{"formula": "AgIn3P2Te2", "sg": "P-4m2", "case": "interstitial Ag", "xc": "r2SCAN+rVV10", "ΔV_rel(Ag_i) [Å³]": 17.6, "change in total magnetic moment of the cell on adding one Ag atom [μ_B]": 0.00}